Computed values

Within r2SCAN meta-GGA, TiCoNiRh intermetallic (space group Pmmm) is found to have an electron occupation of the 4d subshell per rhodium atom of 8.4 and a barycentre of the filled part of the Rh 4d band referenced to the Fermi energy of -3.13 eV. Within r²SCAN+rVV10, cobalt chromium telluride (CoCrTe2) (space group P2_1/c) is found to have an electron occupation of the 5p subshell per tellurium atom of 4.4 and a barycentre of the filled part of the Te 5p band referenced to the Fermi energy of -3.20 eV. Y2InGa2 intermetallic (space group P4/mbm) was studied in r2SCAN meta-GGA, where its electron occupation of the 4d subshell per yttrium atom equals 2.0, its barycentre of the filled part of the Y 4d band referenced to the Fermi energy equals -1.88 eV, its electron occupation of the 5s subshell per indium atom equals 1.0, its barycentre of the filled part of the In 5s band referenced to the Fermi energy equals -5.99 eV, its electron occupation of the 5p subshell per indium atom equals 2.2 and its barycentre of the filled part of the In 5p band referenced to the Fermi energy equals -2.63 eV. Mg9InGa2 intermetallic (space group P4/mmm) was studied in r2SCAN meta-GGA, where its electron occupation of the 5s subshell per indium atom equals 1.7, its barycentre of the filled part of the In 5s band referenced to the Fermi energy equals -5.62 eV, its electron occupation of the 5p subshell per indium atom equals 3.5, its barycentre of the filled part of the In 5p band referenced to the Fermi energy equals -2.53 eV, its electron occupation of the 4s subshell per gallium atom equals 1.7 and its barycentre of the filled part of the Ga 4s band referenced to the Fermi energy equals -6.07 eV.